Calculated properties

According to the study of adsorption in HSE06+D4 (starting from r2SCAN's structures), the (100) facet of trirutile-type MgTa2O6 (slab: large) has an OH adsorption energy (HSE06+D4) of 1.51 eV. According to the study of adsorption in HSE06+D4 (starting from r2SCAN's structures), the (001) facet of AlTaO4 (C2/m) (slab: large) has an OH adsorption energy (HSE06+D4) of 1.71 eV.